First-principles data

NaSr$_{2}$AcSe$_{4}$ (P2/m) was studied in MS-B86bl, where its effective mass of electrons equals 0.47 m_0.
SiSn (P6$_{3}$mc) was studied in LAK, where its average volume per atom equals 28 Å³ per atom.